Relaxed structures from a DFT study of interstitial Ni at the Ga core of the perfect 60° dislocation in GaP (F-43m)

They can include metastable forms and reference structures, such as a clean host or a free molecule. Learned potentials proposed many of the starting structures, and made any amorphous part.

The defect in the dipole's cell (Ga288NiP288, charge -2), relaxed in r2SCAN:
577
Lattice="18.2202 -18.9769 -0.8794 21.7806 18.9769 0.4988 0 0 15.4207" pbc="T T T"
P 23.773 -0.41 -0.209
Ga 25.921 0.44 -0.225
P 22.079 -3.565 0.002
Ga 17.602 -2.765 -0.014
Ga 24.287 -2.745 0.005
Ni 30.217 -1.071 0.044
P 20.051 -6.722 0.144
Ga 22.268 -5.928 0.124
P 15.455 -3.608 0.068
P 29.054 -2.977 0.115
P 19.869 -16.203 0.186
Ga 15.517 -15.41 0.237
Ga 22.154 -15.401 0.188
P 22.308 -13.026 0.216
Ga 17.865 -12.247 0.241
Ga 24.581 -12.25 0.234
P 17.9 -9.887 0.243
P 24.633 -9.849 0.212
Ga 20.114 -9.086 0.201
Ga 26.89 -9.001 0.249
P 26.908 -6.565 0.184
Ga 15.623 -5.958 0.202
Ga 29.173 -5.538 0.227
P 15.655 -13.054 0.299
P 10.661 -0.661 0.265
Ga 13.512 -9.135 0.357
P 13.46 -6.804 0.358
Ga 11.183 -2.932 0.381
Ga 31.939 -2.571 0.45
P 11.319 -9.919 0.48
Ga 9.104 -6.139 0.586
P 38.933 -0.417 0.622
Ga 34.652 0.453 0.609
P 6.884 -6.795 0.693
P 9.096 -3.849 0.704
P 32.4 -0.262 0.723
Ga 4.992 -2.749 0.84
P 35.088 2.779 0.798
Ga 33.098 6.739 0.921
P 5.533 -0.427 1.033
Ga 7.878 0.305 1.042
Ga 1.201 0.425 1.003
Ga 30.867 3.746 0.974
P 30.881 6.058 1.022
P 8.493 2.642 1.106
Ga 28.665 9.865 1.126
P 28.715 2.956 1.181
Ga 10.91 3.338 1.233
P 10.881 5.798 1.212
Ga 26.493 6.798 1.223
P 13.133 9.116 1.231
P 26.457 9.126 1.23
Ga 29.085 0.64 1.333
P 24.327 5.948 1.327
Ga 13.124 6.688 1.284
P 19.876 9.082 1.334
Ga 15.396 9.889 1.303
Ga 22.094 9.885 1.313
P 22.153 12.248 1.334
P 15.468 12.274 1.304
Ga 17.738 13.042 1.345
Ga 24.37 13.064 1.298
P 15.613 2.737 1.418
Ga 24.46 3.592 1.39
P 17.691 5.92 1.367
Ga 19.912 6.714 1.367
P 17.952 15.407 1.399
P 24.547 15.422 1.371
Ga 20.231 16.218 1.411
P 13.854 -0.507 1.5
P 22.299 2.757 1.476
Ga 17.832 3.548 1.451
Ga 16.001 0.376 1.6
P 20.491 -0.418 1.693
Ga 22.659 0.406 1.69
P 27.032 -0.282 1.779
P 18.734 -3.572 1.938
Ga 20.919 -2.765 1.904
P 25.499 -3.498 1.984
Ga 14.338 -2.809 1.977
Ga 27.711 -2.558 1.999
Ga 18.794 -15.404 2.122
Ga 21.194 -12.239 2.143
P 21.239 -9.869 2.131
Ga 23.479 -9.075 2.128
P 16.733 -6.745 2.13
P 23.436 -6.699 2.066
Ga 18.921 -5.931 2.064
Ga 25.67 -5.865 2.084
P 16.554 -16.229 2.152
P 18.955 -13.039 2.161
Ga 14.582 -12.254 2.24
P 28.001 -9.877 2.192
Ga 16.797 -9.099 2.176
P 30.269 -6.542 2.185
P 14.605 -9.911 2.27
Ga 12.365 -6.04 2.302
Ga 32.573 -5.873 2.347
P 12.251 -3.719 2.287
Ga 10.22 -9.175 2.429
P 32.79 -3.503 2.421
P 10.198 -6.866 2.486
Ga 35.11 -2.746 2.462
P 35.623 -0.411 2.545
Ga 5.848 -5.975 2.644
Ga 37.893 0.402 2.557
Ga 31.185 0.641 2.625
P 5.938 -3.635 2.742
Ga 8.147 -2.972 2.671
Ga 34.061 3.612 2.744
P 34.163 5.95 2.827
P 2.231 -0.397 2.927
P 31.869 2.91 2.868
P 8.766 -0.703 2.994
Ga 4.516 0.416 2.959
P 5.022 2.759 2.993
Ga 7.37 3.49 3.028
P 7.471 5.892 3.048
Ga 29.789 6.806 2.973
P 29.77 9.122 3.029
Ga 27.655 3.73 3.101
P 27.592 6.054 3.133
Ga 9.753 6.662 3.116
Ga 12.008 9.988 3.128
P 12.168 2.623 3.199
P 14.3 5.904 3.234
P 16.523 9.086 3.241
P 23.185 9.092 3.235
Ga 25.381 9.906 3.173
P 25.417 12.249 3.212
Ga 12.614 0.249 3.318
P 25.546 2.827 3.344
Ga 14.403 3.51 3.304
P 21.032 5.925 3.303
Ga 16.543 6.705 3.28
Ga 23.228 6.735 3.256
Ga 18.765 9.872 3.262
P 18.836 12.242 3.272
Ga 21.076 13.044 3.272
P 21.282 15.407 3.331
Ga 23.526 16.239 3.315
P 18.99 2.755 3.405
Ga 21.182 3.562 3.388
P 17.173 -0.421 3.577
Ga 19.347 0.398 3.584
Ga 25.922 0.503 3.628
P 23.792 -0.398 3.668
Ga 17.602 -2.763 3.844
P 15.456 -3.606 3.925
P 22.085 -3.558 3.865
Ga 24.294 -2.735 3.869
P 19.865 -16.205 4.042
Ga 22.15 -15.405 4.043
P 20.056 -6.719 3.999
P 26.878 -6.619 4.035
Ga 22.273 -5.922 3.978
P 29.15 -3.25 3.987
Ga 15.496 -15.424 4.089
P 22.303 -13.031 4.071
Ga 17.86 -12.251 4.095
Ga 24.575 -12.26 4.089
P 17.9 -9.889 4.098
P 24.623 -9.864 4.066
Ga 20.115 -9.085 4.056
Ga 26.877 -9.039 4.103
Ga 15.625 -5.955 4.057
Ga 29.135 -5.698 4.092
P 10.662 -0.661 4.12
P 15.647 -13.064 4.153
Ga 13.517 -9.128 4.212
P 13.462 -6.799 4.214
Ga 11.183 -2.931 4.235
P 11.323 -9.907 4.336
Ga 31.626 -2.604 4.294
Ga 9.106 -6.139 4.44
P 6.886 -6.796 4.547
P 38.925 -0.417 4.478
P 32.269 -0.3 4.482
Ga 34.566 0.412 4.468
P 9.097 -3.849 4.558
P 35.059 2.751 4.647
Ga 4.994 -2.751 4.695
Ga 30.895 3.796 4.814
Ga 33.109 6.754 4.774
P 5.537 -0.43 4.887
Ga 7.88 0.303 4.897
Ga 1.196 0.424 4.859
P 30.887 6.097 4.882
P 8.494 2.641 4.961
P 28.728 3.032 5.03
Ga 28.669 9.863 4.981
Ga 10.91 3.338 5.087
P 10.88 5.797 5.065
Ga 13.123 6.688 5.136
Ga 26.499 6.795 5.076
P 13.13 9.116 5.079
P 26.461 9.123 5.086
P 17.691 5.92 5.223
P 24.328 5.958 5.188
Ga 19.912 6.714 5.225
P 19.877 9.081 5.191
Ga 15.393 9.888 5.159
Ga 22.095 9.883 5.17
P 22.155 12.245 5.19
P 15.464 12.274 5.16
Ga 17.736 13.041 5.202
Ga 24.372 13.06 5.157
P 24.549 15.418 5.228
P 15.613 2.738 5.274
P 22.301 2.76 5.337
Ga 17.831 3.549 5.308
Ga 24.454 3.609 5.258
P 17.956 15.407 5.263
Ga 20.232 16.217 5.271
P 13.852 -0.506 5.356
Ga 15.998 0.378 5.457
P 20.496 -0.415 5.555
P 27.138 -0.322 5.568
Ga 22.664 0.41 5.552
Ga 29.089 0.846 5.664
P 18.736 -3.569 5.795
P 25.56 -3.493 5.826
Ga 14.335 -2.808 5.832
Ga 20.922 -2.762 5.763
P 23.442 -6.695 5.921
Ga 18.924 -5.929 5.919
Ga 25.68 -5.872 5.941
Ga 27.826 -2.627 5.859
P 16.544 -16.23 6.005
Ga 18.788 -15.405 5.975
P 18.952 -13.04 6.016
Ga 21.192 -12.239 5.998
P 21.24 -9.867 5.986
P 27.997 -9.893 6.05
Ga 16.8 -9.097 6.031
Ga 23.481 -9.075 5.983
P 16.735 -6.743 5.985
Ga 14.587 -12.251 6.095
P 14.607 -9.909 6.125
P 30.264 -6.588 6.053
P 12.249 -3.717 6.143
Ga 12.366 -6.038 6.158
Ga 32.56 -5.87 6.194
P 32.723 -3.488 6.232
Ga 10.222 -9.171 6.287
P 10.198 -6.863 6.343
Ga 35.073 -2.746 6.301
P 35.594 -0.413 6.395
Ga 37.876 0.401 6.407
Ga 5.85 -5.979 6.5
Ga 8.148 -2.974 6.526
Ga 31.356 0.656 6.45
P 5.94 -3.638 6.597
Ga 34.082 3.623 6.596
P 31.884 2.938 6.712
P 34.167 5.957 6.682
P 8.765 -0.704 6.85
P 2.237 -0.398 6.775
Ga 4.52 0.415 6.811
P 5.022 2.757 6.847
Ga 29.798 6.817 6.839
Ga 7.369 3.486 6.883
P 7.468 5.886 6.903
P 29.771 9.13 6.89
Ga 27.657 3.751 6.99
P 27.6 6.066 6.997
Ga 9.751 6.651 6.973
Ga 25.387 9.895 7.034
Ga 12.008 9.957 6.99
P 12.166 2.623 7.054
P 14.297 5.904 7.088
Ga 16.54 6.703 7.135
Ga 23.23 6.739 7.118
P 16.521 9.084 7.095
P 23.186 9.093 7.094
Ga 18.763 9.87 7.116
P 18.836 12.239 7.125
P 25.421 12.241 7.069
Ga 21.076 13.042 7.126
Ga 12.611 0.249 7.173
P 25.566 2.809 7.189
Ga 14.4 3.51 7.159
Ga 21.184 3.563 7.248
P 21.035 5.925 7.16
P 21.287 15.404 7.185
Ga 23.53 16.239 7.169
P 18.991 2.756 7.262
P 17.172 -0.42 7.432
Ga 19.346 0.4 7.44
P 23.847 -0.4 7.506
Ga 25.995 0.485 7.466
P 22.109 -3.553 7.713
Ga 17.598 -2.763 7.698
Ga 24.332 -2.742 7.718
Ga 22.278 -5.92 7.834
P 15.453 -3.607 7.779
P 19.865 -16.205 7.892
Ga 15.499 -15.424 7.946
Ga 22.15 -15.405 7.896
P 22.302 -13.031 7.925
Ga 24.574 -12.263 7.944
P 24.622 -9.866 7.922
Ga 20.116 -9.083 7.912
P 20.059 -6.716 7.854
P 26.877 -6.627 7.896
Ga 15.624 -5.955 7.912
P 29.164 -3.271 7.874
P 15.647 -13.062 8.009
Ga 17.861 -12.25 7.952
P 17.901 -9.888 7.954
Ga 26.877 -9.048 7.96
Ga 29.136 -5.726 7.955
P 10.66 -0.662 7.976
Ga 13.516 -9.131 8.068
P 13.462 -6.801 8.069
Ga 11.182 -2.932 8.092
P 11.322 -9.911 8.192
Ga 31.639 -2.627 8.159
Ga 9.104 -6.14 8.298
P 38.938 -0.421 8.312
Ga 34.578 0.416 8.335
P 6.885 -6.799 8.406
P 9.095 -3.849 8.415
P 32.268 -0.309 8.355
Ga 4.998 -2.751 8.549
P 35.06 2.755 8.506
Ga 33.109 6.749 8.633
P 5.537 -0.429 8.742
Ga 1.204 0.424 8.703
Ga 30.899 3.778 8.684
P 30.889 6.082 8.742
Ga 7.879 0.302 8.753
P 8.493 2.639 8.816
Ga 28.668 9.86 8.844
P 28.74 2.993 8.906
Ga 10.909 3.335 8.944
P 10.879 5.792 8.922
P 13.13 9.105 8.941
P 24.334 5.946 9.041
Ga 13.123 6.68 8.994
Ga 26.509 6.772 8.956
P 19.876 9.08 9.044
P 26.465 9.107 8.95
Ga 15.391 9.886 9.01
Ga 22.094 9.884 9.026
P 22.157 12.245 9.044
P 15.458 12.274 9.006
Ga 24.372 13.062 9.008
P 15.61 2.738 9.128
Ga 24.474 3.595 9.118
P 17.689 5.919 9.077
Ga 19.91 6.713 9.079
Ga 17.731 13.038 9.051
P 17.937 15.403 9.099
P 24.554 15.42 9.079
Ga 20.224 16.214 9.115
P 13.849 -0.508 9.211
P 22.314 2.756 9.188
Ga 17.829 3.548 9.162
Ga 15.995 0.377 9.311
P 20.512 -0.413 9.397
P 27.157 -0.328 9.45
Ga 22.69 0.407 9.394
P 18.737 -3.569 9.642
Ga 20.923 -2.763 9.606
P 25.565 -3.495 9.689
Ga 14.334 -2.81 9.688
Ga 27.835 -2.635 9.746
Ga 29.095 0.84 9.706
Ga 18.795 -15.403 9.828
P 21.241 -9.867 9.842
Ga 23.481 -9.075 9.84
P 16.735 -6.743 9.839
P 23.442 -6.695 9.777
Ga 18.924 -5.929 9.773
Ga 25.682 -5.873 9.803
P 16.554 -16.229 9.857
P 18.955 -13.038 9.871
Ga 21.194 -12.238 9.853
P 27.996 -9.894 9.908
Ga 16.8 -9.097 9.887
P 30.265 -6.591 9.917
Ga 14.588 -12.251 9.953
P 14.607 -9.909 9.981
Ga 12.364 -6.041 10.013
Ga 32.564 -5.878 10.046
P 12.248 -3.72 9.998
Ga 10.219 -9.177 10.144
P 32.732 -3.5 10.094
P 10.196 -6.869 10.199
Ga 35.087 -2.756 10.152
P 35.654 -0.428 10.221
Ga 37.915 0.4 10.244
Ga 31.403 0.664 10.346
Ga 5.848 -5.976 10.356
Ga 8.147 -2.973 10.383
P 5.938 -3.635 10.454
Ga 34.089 3.626 10.46
P 34.168 5.958 10.541
P 2.233 -0.396 10.629
P 31.892 2.945 10.588
P 8.764 -0.704 10.706
Ga 4.517 0.415 10.666
P 5.021 2.757 10.701
Ga 7.369 3.486 10.738
Ga 29.797 6.799 10.704
P 29.77 9.115 10.748
P 7.468 5.886 10.758
Ga 9.751 6.65 10.829
Ga 12.008 9.955 10.849
P 12.165 2.623 10.911
Ga 27.706 3.676 10.933
P 14.297 5.904 10.947
P 27.615 6.011 10.87
P 16.521 9.083 10.946
P 23.185 9.088 10.946
Ga 25.381 9.905 10.882
P 25.417 12.248 10.921
Ga 12.611 0.249 11.03
Ga 14.4 3.51 11.016
P 21.033 5.923 11.011
Ga 16.54 6.703 10.989
Ga 23.229 6.731 10.971
Ga 18.763 9.87 10.969
P 18.837 12.239 10.975
Ga 21.077 13.043 10.977
P 21.29 15.406 11.028
Ga 23.532 16.241 11.018
P 18.992 2.754 11.112
P 25.573 2.805 11.052
Ga 21.185 3.559 11.098
P 17.174 -0.422 11.28
Ga 19.349 0.397 11.284
Ga 25.983 0.485 11.347
P 23.835 -0.402 11.356
Ga 17.601 -2.765 11.55
P 15.454 -3.609 11.633
P 22.086 -3.558 11.558
Ga 24.298 -2.747 11.563
P 19.868 -16.204 11.748
P 20.055 -6.719 11.709
Ga 22.273 -5.924 11.689
Ga 15.511 -15.421 11.802
Ga 22.152 -15.404 11.751
P 22.304 -13.03 11.78
Ga 17.864 -12.25 11.807
Ga 24.575 -12.261 11.799
P 17.901 -9.888 11.809
P 24.623 -9.865 11.778
Ga 20.115 -9.085 11.767
Ga 26.877 -9.04 11.817
P 26.879 -6.622 11.756
Ga 15.622 -5.959 11.767
Ga 29.137 -5.704 11.814
P 29.152 -3.256 11.754
P 10.66 -0.662 11.832
P 15.652 -13.062 11.864
Ga 13.51 -9.138 11.923
P 13.459 -6.806 11.924
Ga 11.182 -2.933 11.947
P 11.315 -9.924 12.048
Ga 31.653 -2.635 12.029
P 32.421 -0.358 12.146
Ga 9.104 -6.14 12.152
P 38.938 -0.416 12.174
Ga 34.678 0.407 12.16
P 6.884 -6.797 12.259
P 9.095 -3.85 12.27
Ga 4.992 -2.749 12.405
P 35.079 2.753 12.359
Ga 33.093 6.732 12.492
P 5.533 -0.427 12.598
Ga 7.877 0.304 12.609
Ga 1.204 0.425 12.562
Ga 30.849 3.73 12.565
P 30.875 6.044 12.605
P 8.492 2.641 12.672
Ga 28.666 9.862 12.695
P 28.757 2.802 12.846
Ga 10.909 3.338 12.8
P 10.879 5.797 12.78
Ga 26.498 6.791 12.79
P 13.13 9.115 12.803
P 26.458 9.12 12.792
P 17.69 5.919 12.931
P 24.331 5.941 12.893
Ga 13.123 6.687 12.853
Ga 19.911 6.713 12.933
P 19.875 9.081 12.899
Ga 15.395 9.884 12.864
Ga 22.093 9.884 12.878
P 22.153 12.247 12.899
P 15.47 12.269 12.855
Ga 17.741 13.038 12.904
Ga 24.369 13.064 12.863
P 17.972 15.403 12.94
P 24.546 15.422 12.935
P 15.613 2.737 12.983
P 22.304 2.755 13.039
Ga 17.831 3.548 13.015
Ga 24.468 3.585 12.98
Ga 20.244 16.217 12.963
P 13.853 -0.508 13.066
P 20.496 -0.419 13.246
Ga 16 0.376 13.164
Ga 22.667 0.404 13.24
P 27.099 -0.322 13.308
P 18.735 -3.572 13.499
P 25.489 -3.51 13.523
Ga 14.337 -2.81 13.542
Ga 20.92 -2.766 13.463
P 23.432 -6.703 13.632
Ga 18.921 -5.932 13.628
Ga 27.712 -2.608 13.571
P 16.559 -16.228 13.716
Ga 18.798 -15.404 13.686
P 18.956 -13.039 13.727
Ga 21.194 -12.24 13.709
P 21.238 -9.87 13.697
Ga 16.797 -9.1 13.741
Ga 23.477 -9.078 13.696
P 16.732 -6.746 13.694
Ga 25.665 -5.873 13.659
Ga 14.584 -12.257 13.806
P 14.603 -9.914 13.835
P 28.001 -9.877 13.765
P 30.278 -6.546 13.778
Ga 12.365 -6.041 13.868
Ga 32.59 -5.882 13.9
P 12.25 -3.72 13.853
P 32.824 -3.516 13.918
Ga 29.139 0.561 13.878
Ga 10.218 -9.176 13.997
Ga 35.137 -2.755 13.992
P 10.197 -6.867 14.053
P 35.654 -0.42 14.102
Ga 37.914 0.402 14.115
Ga 31.548 0.569 14.088
Ga 5.847 -5.975 14.21
Ga 8.146 -2.972 14.237
P 5.937 -3.635 14.308
Ga 34.078 3.609 14.312
P 31.891 2.883 14.434
P 34.164 5.945 14.393
P 2.23 -0.395 14.489
Ga 4.516 0.417 14.523
Ga 29.784 6.806 14.549
P 8.765 -0.703 14.561
P 5.021 2.76 14.558
Ga 7.37 3.491 14.594
P 7.471 5.892 14.614
P 29.769 9.121 14.599
Ga 27.674 3.739 14.696
P 27.588 6.059 14.703
Ga 9.753 6.662 14.687
Ga 25.381 9.903 14.735
Ga 12.009 9.985 14.71
P 12.167 2.623 14.765
P 14.299 5.904 14.802
Ga 16.542 6.705 14.845
Ga 23.229 6.733 14.821
P 16.522 9.086 14.804
P 23.184 9.09 14.8
Ga 18.764 9.872 14.826
P 18.835 12.242 14.835
P 25.416 12.248 14.775
Ga 21.075 13.046 14.835
Ga 12.614 0.249 14.884
P 25.568 2.792 14.904
Ga 14.403 3.51 14.87
P 21.033 5.923 14.866
P 21.282 15.409 14.892
Ga 23.526 16.242 14.878
P 18.99 2.753 14.967
Ga 21.182 3.559 14.952
P 17.175 -0.422 15.138
Ga 19.351 0.397 15.142
